## Zr3Si3N8 [R3], neutral Zr vacancy, 28-atom cell
PBEsol results
mean outward displacement of first-shell atoms from the defect site: 0.047 Å
maximum displacement of a host atom from its unrelaxed position: 0.386 Å

## W₃Mo₅ [C2/m], neutral vacancy on the W sublattice (next to 5 Mo and 3 W), 32-atom cell
PBEsol results
mean outward displacement of first-shell atoms from the defect site: -0.017 Å
maximum displacement of a host atom from its unrelaxed position: 0.036 Å

## GaAlSb2 [P3m1], neutral Sb vacancy (next to 1 Al and 3 Ga), 36-atom cell
PBEsol results
mean outward displacement of first-shell atoms from the defect site: -0.412 Å
maximum displacement of a host atom from its unrelaxed position: 0.774 Å

## LiAlSn₂O₆ [R3], neutral vacancy on the Li sublattice, 40-atom cell
PBEsol results
mean outward displacement of first-shell atoms from the defect site: 0.093 Å
maximum displacement of a host atom from its unrelaxed position: 0.117 Å

## andalusite (Al₂SiO₅), neutral vacancy on the O sublattice (site 2 of 4), 32-atom cell
r2SCAN results
remark: doubtful: the result may have an error that comes from the set-up or the analysis
mean outward displacement of first-shell atoms from the defect site: -0.306 Å

## Sc₃InN₄ [Cmmm], neutral vacancy on the N sublattice (next to 2 In and 4 Sc), 32-atom cell
PBEsol results
mean outward displacement of first-shell atoms from the defect site: 0.044 Å
maximum displacement of a host atom from its unrelaxed position: 0.131 Å

## MoSi4C5 [P3m1], neutral Si vacancy (site 1 of 4), 40-atom cell
r2SCAN results
mean outward displacement of first-shell atoms from the defect site: 0.201 Å
maximum displacement of a host atom from its unrelaxed position: 0.259 Å

## B19 TiPt, neutral Ti antisite on the Pt site, 32-atom cell
r2SCAN results
mean outward displacement of first-shell atoms from the defect site: 0.052 Å
maximum displacement of a host atom from its unrelaxed position: 0.149 Å

## Y3Sc2GaN6 [P3m1], neutral Sc-on-Y antisite (site 3 of 3), 36-atom cell
PBEsol results
mean outward displacement of first-shell atoms from the defect site: -0.070 Å
maximum displacement of a host atom from its unrelaxed position: 0.082 Å

## Ga2AlN3 [P3m1], neutral Ga vacancy (site 1 of 2), 24-atom cell
PBE results
mean outward displacement of first-shell atoms from the defect site: 0.183 Å
maximum displacement of a host atom from its unrelaxed position: 0.197 Å

## SiGe [P1], neutral vacancy on the Si sublattice (site 3 of 6), 24-atom cell
PBE results
remark: doubtful: the cell, or its vacuum, may be too small for this result
mean outward displacement of first-shell atoms from the defect site: 0.216 Å
maximum displacement of a host atom from its unrelaxed position: 0.875 Å

## Zn₅S₃Se₂ [Cm], neutral S antisite on the Se site (site 1 of 2), 30-atom cell
PBE results
mean outward displacement of first-shell atoms from the defect site: -0.090 Å
maximum displacement of a host atom from its unrelaxed position: 0.105 Å

## VBrCl [Cm], neutral Cl antisite on the Br site, 36-atom cell
PBE+D3(BJ) results
mean outward displacement of first-shell atoms from the defect site: -0.017 Å
maximum displacement of a host atom from its unrelaxed position: 0.033 Å

## SnSb₂S₂Te₂ [R3m], neutral vacancy on the Sn sublattice, 28-atom cell
rev-vdW-DF2 results
mean outward displacement of first-shell atoms from the defect site: 0.124 Å
maximum displacement of a host atom from its unrelaxed position: 0.131 Å

## AlGaAsSb [Pm], neutral Al antisite on the As site (site 2 of 2), 32-atom cell
LDA results
mean outward displacement of first-shell atoms from the defect site: 0.011 Å
maximum displacement of a host atom from its unrelaxed position: 0.101 Å

## TiIrSi₂ [P2₁/m], neutral Ti antisite on the Ir site, 32-atom cell
r2SCAN results
mean outward displacement of first-shell atoms from the defect site: 0.089 Å
maximum displacement of a host atom from its unrelaxed position: 0.322 Å

## HfZrTiN₃ [P3m1], neutral vacancy on the N sublattice (next to 3 Ti and 3 Zr), 24-atom cell
PBE results
mean outward displacement of first-shell atoms from the defect site: 0.069 Å
maximum displacement of a host atom from its unrelaxed position: 0.101 Å

## cubic WO₃, neutral vacancy on the W sublattice, 32-atom cell
PBEsol results
mean outward displacement of first-shell atoms from the defect site: 0.021 Å
maximum displacement of a host atom from its unrelaxed position: 0.021 Å

## In₄AlP₅ [Cm], neutral vacancy on the In sublattice (site 4 of 4), 30-atom cell
PBEsol results
mean outward displacement of first-shell atoms from the defect site: -0.288 Å
maximum displacement of a host atom from its unrelaxed position: 0.367 Å

## KCdCl₃ [Pm3̄m], neutral vacancy on the Cd sublattice, 40-atom cell
PBEsol results
mean outward displacement of first-shell atoms from the defect site: 0.096 Å
maximum displacement of a host atom from its unrelaxed position: 0.321 Å

## W2MoSi6 [C222], neutral W vacancy, 36-atom cell
r2SCAN results
mean outward displacement of first-shell atoms from the defect site: -0.077 Å
maximum displacement of a host atom from its unrelaxed position: 0.125 Å

## HfTa₃C₄ [Pm3̄m], neutral Ta antisite on the Hf site, 32-atom cell
r2SCAN results
mean outward displacement of first-shell atoms from the defect site: -0.017 Å
maximum displacement of a host atom from its unrelaxed position: 0.017 Å

## MgZn₅O₆ [R3], neutral vacancy on the Zn sublattice (site 2 of 3), 24-atom cell
r2SCAN results
mean outward displacement of first-shell atoms from the defect site: 0.206 Å
maximum displacement of a host atom from its unrelaxed position: 0.220 Å

## Sc₃In₂AlN₆ [P3m1], neutral vacancy on the In sublattice (site 2 of 2), 36-atom cell
PBE results
mean outward displacement of first-shell atoms from the defect site: 0.212 Å
maximum displacement of a host atom from its unrelaxed position: 0.257 Å